{"formula": "(011) ZrSc4N5 surface", "sg": "Immm", "case": "outermost layer half a layer of N, subsurface Sc, N, Sc, N and Zr", "xc": "DFT-r2SCAN", "surface formation energy [J m⁻²]": 2.09}